formula; symmetry; system; method; remark; result; measured
wurtzite CdS; P63mc; +2.25% shear strain between [11-20] and [0001]; PBE; -; electron effective mass 0.12 mₑ; unstrained CdS (P63mc): electron mass = 0.204 m_e
BaSrHfZrO6; Pmmm, No. 47; -; PBE; -; electron effective mass 0.50 mₑ; -
HfTaSn2S8; -; sheet, -1.5% biaxial strain in its plane; PBEsol; -; "mean nearest-neighbor separation 2.493 angstrom; distance between the outermost atomic planes 3.069 angstrom; shortest center-to-vertex distance in the Hf coordination polyhedron 2.515 angstrom; maximum distance from Hf to its first-shell neighbors 2.557 angstrom"; -
BaMnS3; P63/mmc, No. 194; -; PBEsol; -; volume 21 A^3/atom; -
Cr2AlVSe6; R3; -; MACE-MPA-0 (machine-learned potential); -; E_f -0.6 eV per atom; -
FeCoPd; P3m1, No. 156; -; EAM (force field); -; bulk modulus B0 165 GPa; -
KLi2AsO4; I-42m, No. 121; -; PBEsol; without LO-TO splitting; highest-frequency Γ mode without LO–TO splitting 771 cm^-1; -
In5P3AsSb; R3m; -; PET-OMAD-S (machine-learned potential); without LO-TO splitting; highest-frequency Γ mode without LO–TO splitting 319 cm^-1; -
Hg2SeTe; Amm2; -; PBE; doubtful; volume 29 A^3/atom; -
Ca3Au3SbPAs; P-6; on the lattice of Ca3Ag3SbPAs; LDA; -; computed E_gap 0.0 eV; -
Cs2InBiF6; Fm-3m, No. 225; -; PBEsol; -; softest optical mode frequency at q = 0 (negative if unstable) -64.57 cm^-1; -
Hf2NbTi3C6; C2/m, No. 12; -; r²SCAN; -; "shortest center-to-vertex distance in the Ti coordination polyhedron 2.192 angstrom; maximum distance from Ti to its first-shell neighbors 2.227 angstrom"; -
Cu2ZrP2; P-3m1, No. 164; +2.4% strain applied along the [0001] axis; PBEsol; -; volume 15 A^3/atom; -
CaHf2O5; Cmcm; -1.5% biaxial strain in the (001) plane; r²SCAN; -; volume 14 A^3/atom; -
rock-salt LiCl; Fm-3m; +2.4% biaxial strain in the (110) plane; GW (G0W0 from PBE); -; computed E_gap 8.9 eV; unstrained LiCl (rock salt, Fm-3m): band gap = 9.4 eV (mostly low-temperature values)
InGaPAs; P3m1, No. 156; -2% strain applied along the [0001] axis; PET-OMat-S (machine-learned potential); -; "ΔE vs. the undeformed cell 3.605 meV per atom; axial stress under uniaxial loading (tensile positive) -2.329 GPa"; -
Nb2AsP; Imm2, No. 44; -; SevenNet-0 (machine-learned potential); -; "Voigt–Reuss–Hill shear modulus 57.35 GPa; E_Hill 153.4 GPa"; -
tetragonal lead monoxide; -; -; HSEsol; -; computed E_gap 1.9 eV; band gap = 1.92 eV (α-PbO litharge, tetragonal)
Rb2Mg2SbBi; P4mm; -1% uniaxial strain along [001]; PBE; -; strain averaged over the two transverse directions 0.210 %; -
MgZnO2; P3m1; +1.6% biaxial strain in the (0001) plane; PBEsol; -; harmonic mean of the directional hole effective masses 0.890 mₑ; -
Co3NiSi4; R3, No. 146; -; PBEsol; -; electronic DOS in a window of about ±0.2 eV centered on the Fermi energy 0.388 states/eV per atom; -
HfVS2Se2; -; two-dimensional (2D) nanosheet; PW91; -; computed E_gap 0.0 eV; -
LuScSi2O7; C2, No. 5; -; r²SCAN; -; computed direct band gap 5.316 eV; -
Ge2SiC; P3m1, No. 156; (0001) in-plane biaxial strain of +1.5%; PBE; -; εzz (z normal to the (0001) plane) -0.466 %; -